Computed values

- monoclinic CdSnI<sub>2</sub>Br<sub>2</sub> (C2/m): rev-vdW-DF2 energy relative to the composition-weighted average of CdSnBr<sub>4</sub> and CdSnI<sub>4</sub> in their C2/m forms 9.596 meV/atom, directionally averaged hole effective mass (harmonic mean) 0.965 m_e